Computed values

- P63/mmc InGaO3(0001) on Fd-3m Mg2GeO4(111): r2SCAN+rVV10 interface separation energy 2.61 J/m2, minimum interfacial distance 1.81 Å, dipole potential step across the interface -2.58 eV
- TaN(11-20) [P-6m2] with a TaS2(0001) overlayer: r2SCAN+rVV10 interface separation energy 2.10 J/m2, minimum interfacial distance 2.41 Å, work function of TaS2 minus that of TaN 1.47 eV
- δ-MoN-type MoN(10−11) with a Zn(0001) overlayer: r2SCAN+rVV10 work of interfacial separation per unit area 2.07 J/m2, W_ad (capped at 2γ_metal) 1.15 J/m2, contact angle θ 0 degrees, metal–substrate distance 2.06 Å
- InGaSb2(100) [zincblende (110)] with a Cu2SiSe3(010) overlayer: r2SCAN+rVV10 interface separation energy 0.57 J/m2, minimum interfacial distance 2.55 Å, dipole potential step across the interface 0.46 eV
- GeP2S6 (2L): r2SCAN+rVV10 (remark: this method failed a lab check: work of separation) separation work 0.264 J/m2
- tetragonal MoO2(100) with an Ag3Sn(001) overlayer: r2SCAN+rVV10 interface separation energy 0.76 J/m2, minimum interfacial distance 2.14 Å, work function of Ag3Sn minus that of MoO2 -1.78 eV
- Si3N4(10−10) (β-silicon nitride type) with a Pd(111) overlayer: r2SCAN+rVV10 (remark: this method failed its lab check) work of interfacial separation per unit area 2.44 J/m2, W_ad (capped at 2γ_metal) 2.44 J/m2, contact angle θ 73 degrees
- Ru(10-10) with an Y3Ge5(001) overlayer: r2SCAN+rVV10 interface separation energy 3.88 J/m2, minimum interfacial distance 2.41 Å, work function of Y3Ge5 minus that of Ru -0.49 eV
- CuAlS2(101) with a HfN(100) overlayer: r2SCAN+rVV10 (remark: this method failed a lab check: work of separation) interface separation energy 1.43 J/m2
- rock salt-type ZrN(110) with a RuAl(110) overlayer: r2SCAN+rVV10 work of interfacial separation per unit area 3.40 J/m2, W_ad (capped at 2γ_metal) 3.40 J/m2, contact angle θ 75 degrees, metal–substrate distance 2.01 Å
- tugarinovite-type MoO2(010) with a Sc(0001) overlayer: r2SCAN+rVV10 (remark: this method failed its lab check) work of interfacial separation per unit area 3.93 J/m2, W_ad (capped at 2γ_metal) 3.00 J/m2, contact angle θ 0 degrees
- Mo3Te4(10-11) with a NiSb2(010) overlayer: r2SCAN+rVV10 interface separation energy 0.69 J/m2, minimum interfacial distance 2.65 Å, work function of NiSb2 minus that of Mo3Te4 -0.13 eV
- P63/mmc Nb2AlC(0001) on P42/mnm TaO2(100): r2SCAN+rVV10 interface separation energy 2.90 J/m2, minimum interfacial distance 2.03 Å, work function of Nb2AlC minus that of TaO2 0.04 eV
- CoAl2O4(110) with a Pb2O3(100) overlayer: r2SCAN+rVV10 interface separation energy 1.29 J/m2, minimum interfacial distance 1.79 Å, dipole potential step across the interface -1.03 eV
- AlInAs2(100) [zincblende (110)] with an YPd3(110) overlayer: r2SCAN+rVV10 (remark: this method failed a lab check: work of separation) interface separation energy 2.37 J/m2
- Os(0001) on N-ended Ta2N(11−21) (ε-Fe2N structure): r2SCAN+rVV10 work of interfacial separation per unit area 3.47 J/m2, W_ad (capped at 2γ_metal) 3.47 J/m2, contact angle θ 93 degrees, metal–substrate distance 1.62 Å
- orthorhombic perovskite-type LaScO3(001) with a Rh(001) overlayer: r2SCAN+rVV10 (remark: this method failed a lab check: a work of adhesion's change between two substrates) work of interfacial separation per unit area 1.82 J/m2, W_ad (capped at 2γ_metal) 1.82 J/m2, contact angle θ 114 degrees
- Pnma IrGe(101) on Pm-3m RuAl(111): r2SCAN+rVV10 interface separation energy 4.64 J/m2, minimum interfacial distance 2.47 Å, work function of IrGe minus that of RuAl 0.39 eV
- cubic CdS(100) with a BaMoO4(001) overlayer: r2SCAN+rVV10 interface separation energy 0.76 J/m2, minimum interfacial distance 2.41 Å, dipole potential step across the interface -0.55 eV
- MoO3(100) with a Ti2AlC(0001) overlayer: r2SCAN+rVV10 (remark: this method failed a lab check: work of separation) interface separation energy 4.98 J/m2
- ferroelectric orthorhombic ZrO2(110) with a Ca2Ga2O5(010) overlayer: r2SCAN+rVV10 interface separation energy 2.01 J/m2, minimum interfacial distance 1.88 Å, dipole potential step across the interface 0.47 eV
- rhombohedral CuAlO2(01-12) with a PbSe(110) overlayer: r2SCAN+rVV10 interface separation energy 0.80 J/m2, minimum interfacial distance 2.63 Å, dipole potential step across the interface -0.07 eV
- LiAlSi(110) with a RbErO2(10-14) overlayer: r2SCAN+rVV10 interface separation energy 0.82 J/m2, minimum interfacial distance 1.79 Å, dipole potential step across the interface -2.87 eV
- Pm-3m NbRh3(100) on Cmcm TiSi2(010): r2SCAN+rVV10 interface separation energy 4.85 J/m2, minimum interfacial distance 2.28 Å, work function of NbRh3 minus that of TiSi2 -0.66 eV
- Bi2Te3(0001) with a ThN(100) overlayer: r2SCAN+rVV10 (remark: this method failed a lab check: work of separation) interface separation energy 1.13 J/m2
- AlInAs2(112) [zincblende (110)] with a Gd3Ga5O12(110) overlayer: r2SCAN+rVV10 interface separation energy 1.19 J/m2, minimum interfacial distance 1.72 Å, dipole potential step across the interface -0.33 eV
- YPtSb(110) with a CuAlS2(101) overlayer: r2SCAN+rVV10 interface separation energy 1.15 J/m2, minimum interfacial distance 2.44 Å, dipole potential step across the interface 1.31 eV
- MgSb2O6(001) with a SrY2O4(001) overlayer: r2SCAN+rVV10 interface separation energy 2.32 J/m2, minimum interfacial distance 2.00 Å, dipole potential step across the interface -1.33 eV
- Ba3MgNb2O9(0001) with a Pt(111) overlayer: r2SCAN+rVV10 (remark: this method failed a lab check: work of separation) interface separation energy 1.27 J/m2
- PdCoO2(0001) with a TiSi(001) overlayer: r2SCAN+rVV10 interface separation energy 4.91 J/m2, minimum interfacial distance 2.27 Å, work function of TiSi minus that of PdCoO2 -0.54 eV
- P-6m2 WC(10-10) on I4/mmm Sr2TiO4(001): r2SCAN+rVV10 (remark: this method failed a lab check: work of separation) interface separation energy 0.70 J/m2
- Co2Al9(001) with a BaAg5(10-10) overlayer: r2SCAN+rVV10 interface separation energy 1.96 J/m2, minimum interfacial distance 2.50 Å, work function of BaAg5 minus that of Co2Al9 -0.22 eV